isolated slab with 6 metal-atom layers built from bulk ferroelectric Pca21 HfO2 in the (001) orientation, polar axis c, 1×2 cell, with 2 × (OH⁻ added on the positive face and H⁺ added on the negative face), doped with 1 Ce for Hf per 52 Å² cell, dopants in the middle layers
functional: one-shot HSE06 on r2SCAN+rVV10 orbitals and geometries
remark: not checked against measurements; includes a lasting rearrangement of the host
solution energy (taking up fluorite CeO2 and giving off monoclinic HfO2): 0.383 eV per Ce